Calculated properties

We ran r2SCAN on CoPt$_{3}$Ni$_{4}$ (Imm2) (biaxial ε$_{∥}$ = -1%, (100) plane) and found that its DOS near E$_{F}$ (about ±0.2 eV) is 0.894 states/eV per atom, its spin polarization ratio near the Fermi energy is -71.72 %, its largest local magnetic moment (spin contribution) is 2.191 Bohr magnetons, its strain energy per atom is 2.442 meV/atom and its average in-plane normal stress (+ tensile, − compressive) is -3.220 GPa.